Simulation summary

Calculations on Se_Si (site 4 of 4) in silicon(IV) oxide (SiO2) (space group C2, No. 5) (25% Se substitution) with DFT (PBEsol) yield a length of lattice vector a of 8.840 Å, a unit cell dimension b of 11.73 Å, a unit-cell edge length c of 4.639 Å, a ⟨d⟩ from the doped site to its 4 NNs of 1.839 Å and a volumetric strain based on volume per atom of -2.310 %.